Calculated properties

InAlSb2(11-20) slab (space group R3m), 9.0 Å thick by DFT-HSE06 -> valence band maximum below the vacuum level 5.12 eV
WMoSe4 (space group Pm), two-dimensional structure, 1L nanosheet by PBE+D3(BJ) -> valence band maximum below the vacuum level 5.17 eV
InP(110) slab, 4.2 Å thick by HSE06@PBE -> valence band maximum below the vacuum level 5.78 eV; vs measured: ionisation energy 5.77 eV (single crystal, (110) face, 1x1 surface)
Al2TeSe (space group R3m), sheet, 3 layers by LDA+SOC (remark: doubtful) -> valence band maximum below the vacuum level 5.26 eV
Al5P3N2(11-20) slab (space group R3m), 7.2 Å thick by DFT-PBE -> valence band maximum below the vacuum level 5.45 eV
YAl3N4(11-20) slab (space group P3m1), 6.5 Å thick by DFT-PBE -> valence band maximum below the vacuum level 4.57 eV
SnO (space group Pnma), two-dimensional structure, thickness of 4 layers by optB88-vdW -> valence band maximum below the vacuum level 5.04 eV; vs measured: SnO (P4/nmm): ionisation energy 4.65 eV (film, p-type, measured in air, photoelectron spectroscopy in air)
2H-AlP(11-20) slab, 7.7 Å thick by DFT-PBEsol -> valence band maximum below the vacuum level 5.89 eV